DFT results

crystal  symmetry  case  method  remark  result
Zn/La co-doped CaTiO<sub>3</sub> perovskite (1 Zn replacing Ti and 2 La replacing Ca per 8 f.u.)  -  lowest arrangement found, stress-free, space group P1, pseudocubic axes a ≤ b ≤ c  r2SCAN+rVV10  not checked against measurements  lattice parameter a 3.840 Å; b-axis length 3.851 Å; unit-cell edge length c 3.862 Å; formula unit volume V<sub>fu</sub> 57.10 Å3
rocksalt-structured GaN with 2.08% of its cation sites taken by Li and 4.17% by Si  -  stress-free, one quasi-random Ga45Si2LiN48 cell  r2SCAN+rVV10  not checked against measurements  lattice parameter a 4.199 Å
Pca2_1 Hf<sub>0.5</sub>Zr<sub>0.5</sub>O<sub>2</sub>:Mg with 3.12% Mg on the cation sublattice and 1.56% compensating plus 1.56% uncompensated V_O on the O sublattice  -  stress-free, one quasi-random Zr16Hf15MgO62 cell  r2SCAN meta-GGA  not checked against measurements  lattice parameter a 5.243 Å; b-axis lattice constant 5.052 Å; cell parameter c 5.084 Å
rock salt AlN with C on 2.08% of the anion sites and O on 2.08% of the anion sites  -  stress-free, Al48CN46O cell  GGA-PBEsol  not checked against measurements  lattice parameter a 4.051 Å
wurtzite GaN with Ca on 25% of the cation sites and Nb on 12.5% of the cation sites  -  stress-free, one quasi-random Ga30Ca12Nb6N48 cell  r2SCAN+rVV10  not checked against measurements  lattice parameter a 3.356 Å; cell parameter c 5.399 Å
perovskite SrTiO<sub>3</sub> with 4 Sr replaced by Ba in a supercell of 8 formula units  -  one quasi-random cell, (111) film at -2% biaxial strain, space group Cc, pseudocubic axes a ≤ b ≤ c  r2SCAN+rVV10  not checked against measurements; for one orientation of the dopants  lattice parameter a 3.911 Å; b-axis length 3.911 Å; unit-cell edge length c 3.913 Å; formula unit volume V<sub>fu</sub> 59.82 Å3; average bond angle at the anions bridging octahedra 175.7 degrees; max. cell-angle deviation from 90° 1.2 degrees
Ruddlesden-Popper Sr5Hf4O13  -  stress-free, space group Cmc21, the ideal Ruddlesden-Popper cell's axes a ≤ b  GGA-PBEsol  -  lattice parameter a 4.078 Å; b-axis length 4.078 Å; unit-cell edge length c 37.015 Å; formula unit volume V<sub>fu</sub> 307.72 Å3
layered hexagonal GaN co-doped with 8.33 cat% Sr and 8.33 cat% Ge, held flat  -  stress-free, one quasi-random Ga40Sr4Ge4N48 cell  GGA-PBEsol  not checked against measurements  lattice parameter a 3.403 Å; cell parameter c 4.665 Å
B3 (zinc blende) Al<sub>0.75</sub>Sc<sub>0.25</sub>N substitutionally doped with 8.33 cation% Ti and 8.33 anion% C  -  stress-free, one quasi-random Al32Sc12Ti4C4N44 cell  r2SCAN meta-GGA  not checked against measurements  lattice parameter a 4.530 Å
zinc blende Zn0.67Mg0.33O with Al on 4.17% of the cation sites and compensating vacancies on 2.08% of the cation sites  -  stress-free, one quasi-random Zn29Mg16Al2O48 cell  GGA-PBEsol  not checked against measurements  lattice parameter a 4.546 Å
layered hexagonal Al<sub>0.67</sub>Sc<sub>0.33</sub>N co-doped with 8.33 cat% Ca and 8.33 cat% Ti, held flat  -  stress-free, one quasi-random Al24Sc16Ti4Ca4N48 cell  GGA-PBEsol  not checked against measurements  lattice parameter a 3.503 Å; cell parameter c 4.341 Å
layered hexagonal (held flat) AlN with B on 4.17% of the cation sites and Gd on 4.17% of the cation sites  -  stress-free, one quasi-random Al44B2Gd2N48 cell  GGA-PBEsol  not checked against measurements  lattice parameter a 3.295 Å; cell parameter c 4.259 Å
rocksalt-structured AlN with 25% of its cation sites taken by Zn and 25% by Ge  -  stress-free, one quasi-random Al24Zn12Ge12N48 cell  r2SCAN meta-GGA  not checked against measurements  lattice parameter a 4.146 Å
rutile-structured TiO<sub>2</sub> with Ti-site co-substitution of 1 La and 1 P per 16-f.u. supercell  -  lowest arrangement found, stress-free, space group P1, the ideal rutile cell's axes a ≤ b  DFT-LDA  not checked against measurements; the rutile cell is partly reconstructed; the rutile cell can't hold a distortion that may lower it  lattice parameter a 4.577 Å; b-axis length 4.640 Å; unit-cell edge length c 2.976 Å; formula unit volume V<sub>fu</sub> 31.59 Å3; max. cell-angle deviation from 90° 1.0 degrees
rock salt GaN with Mg on 37.5% of the cation sites and W on 12.5% of the cation sites  -  stress-free, one quasi-random Ga24Mg18W6N48 cell  r2SCAN meta-GGA  not checked against measurements  lattice parameter a 4.304 Å
rocksalt-structured GaN with 8.33% of its cation sites taken by Be and 8.33% by Ti  -  stress-free, one quasi-random Ga40Be4Ti4N48 cell  r2SCAN meta-GGA  not checked against measurements  lattice parameter a 4.219 Å
rs-Al<sub>0.67</sub>Sc<sub>0.33</sub>N doped with 8.33 cation% Zn and 8.33 anion% O  -  stress-free, one quasi-random Al28Sc16Zn4N44O4 cell  GGA-PBEsol  not checked against measurements  lattice parameter a 4.232 Å
zinc blende Al0.67Sc0.33N with Si on 4.17% of the cation sites and C on 4.17% of the anion sites  -  stress-free, one quasi-random Al30Sc16Si2C2N46 cell  DFT-LDA  not checked against measurements  lattice parameter a 4.495 Å
h-BN-like bulk ZnO (layers kept flat) with 8.33% of the cations replaced by Li and 4.17% of the O atoms removed for charge compensation  -  stress-free, one quasi-random Zn44Li4O46 cell  r2SCAN+rVV10  not checked against measurements  lattice parameter a 3.423 Å; cell parameter c 4.380 Å
layered hexagonal AlN co-doped with 12.5 cat% Be and 12.5 cat% Ge, held flat  -  stress-free, one quasi-random Al36Be6Ge6N48 cell  DFT-LDA  not checked against measurements  lattice parameter a 3.224 Å; cell parameter c 4.203 Å
layered hexagonal AlN co-doped with 16.7 cat% Ca and 16.7 cat% Zr, held flat  -  clamped to the wurtzite phase's (0001) plane at +2% biaxial strain, one quasi-random Al32Ca8Zr8N48 cell  GGA-PBEsol  not checked against measurements  lattice parameter a 3.376 Å; cell parameter c 4.538 Å
manganese-doped zinc blende ZnO, 25 at.% on the cation sublattice  -  stress-free, one quasi-random Zn36Mn12O48 cell  r2SCAN+rVV10  not checked against measurements; an electronic state is unsure  lattice parameter a 4.584 Å
polar orthorhombic Hf<sub>0.5</sub>Zr<sub>0.5</sub>O<sub>2</sub> (space group Pca2_1) with 6.25% of the cations replaced by Sr and 6.25% by W  -  stress-free, one quasi-random Hf14Zr14Sr2W2O64 cell  r2SCAN meta-GGA  not checked against measurements  lattice parameter a 5.288 Å; b-axis lattice constant 5.084 Å; cell parameter c 5.110 Å
superlattice of alternating rutile TiO<sub>2</sub> and ZrO<sub>2</sub> layers in the (100) orientation  -  7 and 1 cation planes in turn, stress-free, space group P2/m, the ideal rutile cell's axes  DFT-LDA  not checked against measurements; the rutile cell can't hold a distortion that may lower it  lattice parameter a 4.587 Å; b-axis length 4.576 Å; unit-cell edge length c 2.963 Å; formula unit volume V<sub>fu</sub> 31.10 Å3
ruthenium metal (Ru)  Fm-3m  under a constant hydrostatic pressure of 4 GPa  RPBE  -  lattice parameter a 3.812 Å
rocksalt-structured AlN with 8.33% of its cation sites taken by Sr and 8.33% by Sn  -  stress-free, one quasi-random Al40Sr4Sn4N48 cell  r2SCAN+rVV10  not checked against measurements  lattice parameter a 4.229 Å
rock salt Al0.75Sc0.25N with Ca on 2.08% of the cation sites and Si on 2.08% of the cation sites  -  stress-free, one quasi-random Al34Sc12SiCaN48 cell  r2SCAN+rVV10  not checked against measurements  lattice parameter a 4.185 Å
layered hexagonal AlN co-doped with 8.33 cat% Ga and 8.33 cat% La, held flat  -  stress-free, one quasi-random Al40Ga4La4N48 cell  r2SCAN meta-GGA  not checked against measurements  lattice parameter a 3.373 Å; cell parameter c 4.376 Å
rocksalt-structured Al<sub>0.75</sub>Sc<sub>0.25</sub>N with 2.08% of its cation sites taken by Zn and 2.08% by Zr  -  stress-free, one quasi-random Al34Sc12ZrZnN48 cell  r2SCAN+rVV10  not checked against measurements  lattice parameter a 4.192 Å
polar orthorhombic (Pca21) HfO2 with Y on 12.5% of the cation sites and compensating vacancies on 3.12% of the O sites, with the dopants filling adjacent cation planes in turn, normal to the polar phase's b axis  -  stress-free, Hf28Y4O62 cell  DFT-LDA  -  lattice parameter a 5.179 Å; b-axis lattice constant 5.026 Å; cell parameter c 5.042 Å
B1-phase ZnO with Hf occupying 4.17% of the cation sites and 4.17% of the cation sites vacant for charge compensation  -  stress-free, one quasi-random Zn44Hf2O48 cell  r2SCAN+rVV10  not checked against measurements  lattice parameter a 4.262 Å
rocksalt-structured AlN with 4.17% of its cation sites taken by Mg and 4.17% by Ge  -  stress-free, one quasi-random Al44Mg2Ge2N48 cell  r2SCAN meta-GGA  not checked against measurements  lattice parameter a 4.055 Å